Simulation summary

Q: What does PBE0-D3(BJ)/SMD//B3LYP-D4 give for the aqueous cleavage of the In-P bond of In(OH)2(H2O)-PH2 (a cluster model of InP) by water (4 further explicit waters, in pure water, hydrolysis) (remark: this method missed its lab check; no saddle was found, so a constrained structure stands in for it; includes the metal's uptake of water; the metal may hold too few waters)?
A: The Gibbs free energy of TS2 (In–P bond cleavage) relative to the separated reactants at 25 °C is 106.7 kJ mol⁻¹.